Ir (Fm-3m, No. 225), unsupported (100) film with a thickness of 2.31 nm, made, 12 atomic layers, 300 K, current along [001]; RPBE on rescaled r2SCAN geometries (remark: not checked against measurements); ballistic conductance per width 50.1 G₀/nm; ballistic conductance per cross-sectional area 1.66 ×10¹⁵ S/m²; ratio to the bulk's ballistic conductance per area 0.828; ratio to the bulk's conductivity (at the same constant relaxation time) 0.664